DFT results

Calculations on the (021) surface of TaNiB (Pmmn) (no spin) with DFT (r2SCAN) yield a surface energy per unit area of 3.42 J m⁻².

Calculations on monoclinic CuFeSi₂N₄(2 1 0) (Pc, monoclinic) with r2SCAN+rVV10 (remark: may be polar) yield a surface energy per unit area of 2.30 J m⁻².

With DFT (r2SCAN), we obtain for monoclinic Li₁₅Mn₄O(PO₄)₃P₄(1 0 3) (P2, monoclinic) (remark: perhaps lowered by a distortion) a surface energy per unit area of 0.82 J m⁻².

Calculations on tetragonal BaGeBi₂(1 1 2) (I4̄2d, tetragonal) with r2SCAN+rVV10 yield a surface energy per unit area of 0.44 J m⁻².

Calculations on orthorhombic BaMgSe₂(0 0 1) (Pnma, orthorhombic) with r2SCAN+rVV10 yield a surface energy per unit area of 0.64 J m⁻².

Calculations on the (301) surface of CaCr2S4 (Pnma) with DFT (r2SCAN) (remark: may be polar) yield a surface energy per unit area of 0.93 J m⁻².

Calculations on double hexagonal close-packed FeH(202̄1) with DFT (r2SCAN) yield a surface energy per unit area of 1.48 J m⁻².

With r2SCAN+rVV10, we obtain for the (112) surface of AgCu2AsS4 (I-42m) (remark: may be polar) a surface energy per unit area of 0.53 J m⁻².

With DFT (r2SCAN), we obtain for tetragonal CsLi₂As(1 0 1) (I4₁/amd, tetragonal) (remark: perhaps lowered by a distortion) a surface energy per unit area of 0.26 J m⁻².

Calculations on cubic Re₃Al(1 1 1) (Pm3̄n, cubic) with DFT-PBEsol yield a surface energy per unit area of 2.69 J m⁻².

Calculations on orthorhombic Ta₄Mn₅CoAl₂(1 0 2) (Amm2, orthorhombic) with DFT (r2SCAN) yield a surface energy per unit area of 2.74 J m⁻².

With DFT (r2SCAN), we obtain for G-phase Ti₆Co₁₆Si₇(1 1 1) a surface energy per unit area of 2.43 J m⁻².